First-principles data

| Crystal | Symmetry | System | Functional | E_vac − EF [eV] |
|---|---|---|---|---|
| Fe7CoRh6 | P4/mmm, No. 123 | (112)-oriented surface | DFT-r2SCAN | 4.53 |
| Na3AgCd2Bi2O | Immm, No. 71 | (013)-oriented surface | DFT-r2SCAN | 3.07 |
| CoRhBi3 | Cmmm, No. 65 | (010)-oriented surface | DFT (LDA) | 4.25 |
| VGe | P213, No. 198 | (201)-oriented surface | DFT-r2SCAN | 4.44 |